* monoclinic TaRu3 in C2/m, no. 12, V_Ta (q = 0) defect, supercell of 32 atoms: r2SCAN+SOC electronic DOS in a window of about ±0.4 eV centered on the Fermi energy 1.088 states/eV per atom
* cubic Ti6Rh7Al16 in Fm-3m, no. 225, vanadium dopant on a titanium site, sublattice concentration 1/6: SOGGA electronic DOS in a window of about ±0.4 eV centered on the Fermi energy 0.500 states/eV per atom
* orthorhombic Pd2Ge3 in Pnma, no. 62, Co_Pd defect (6-fold site), 12.5% Co-doped: rVV10 electronic DOS in a window of about ±0.4 eV centered on the Fermi energy 0.337 states/eV per atom
* monoclinic Zr3Ti2Al3 in C2, no. 5: rMS-RPBEl electronic DOS in a window of about ±0.4 eV centered on the Fermi energy 0.999 states/eV per atom